Simulation summary

| crystal | space group | case | functional | result |
|---|---|---|---|---|
| rhombohedral CHfNTi (11-20) | No. 160 | 4.7 Å thick | GGA-PBEsol | average distance from each atom to its closest neighbor 2.099 Å; separation of the film's two opposite outermost atomic planes 3.228 Å; separation of the closest pair of atoms 2.074 Å |
| Heusler Co2GaMn (110) | - | 4.0 Å thick | GGA-PBEsol | work function Φ 4.68 eV |